DFT results

Q: What does dielectric-dependent range-separated hybrid r2SCAN give for substitutional CH3 on the S site in a freestanding 2H-MoS2 monolayer?
A: The most positive stable charge state is 1 e and the minimum stable defect charge q_min is -1 e.

Q: What does r2SCAN with HSE06 band edges give for zinc replacing yttrium in cubic Y2O3 (Wyckoff position 24d, coordinated by 6 O at an average distance of 2.28 Å) (remark: a further charge may be stable; this method missed its lab check)?
A: The highest stable charge state is 2 e.

Q: What does HSE give for tantalum at an interstitial site in ordered Hf0.5Zr0.5O2 (#2) (ordered alloy) (remark: a lower state may be missing; a further charge may be stable; this method missed its lab check)?
A: The highest stable charge state is 5 e and the lowest stable charge state q is 0.00 e.

Q: What does DD-RSH-CAM give for tantalum replacing zirconium in ZrO2 (#29) (remark: this method missed its lab check)?
A: The highest stable charge state is 1 e and the lowest stable charge state q is -1 e.

Task: estimate the HSE result for boron replacing hafnium in HfO2 (#29) (remark: the carriers may be the host's own; a charge may not be stable; not checked against measurements).
Answer: highest stable charge state 3 e

Task: estimate the DD-RSH-CAM result for gallium replacing cerium in ceria (CeO2) (#225) (remark: this method missed its lab check).
Answer: highest stable charge state 3 e and lowest stable charge state q -1 e

Q: What does DD-RSH-CAM give for copper at an interstitial site in anatase TiO2 (#141) (remark: a further charge may be stable; a lower state may be missing; this method missed its lab check)?
A: The highest stable charge state is 3 e and the lowest stable charge state q is 0.00 e.

Task: estimate the DD-RSH-CAM result for boron replacing germanium in alpha-GeTe (#160) (remark: this method missed its lab check).
Answer: highest stable charge state 1 e